First-principles data

Crystal  Symmetry  System  Theory  Remark  Defect formation energy [eV]
CdHg2SeTe2  Imm2  neutral Te interstitial, 30-atom cell, from the pure elements  AM05  doubtful: it includes the strain energy of another functional's geometry  1.3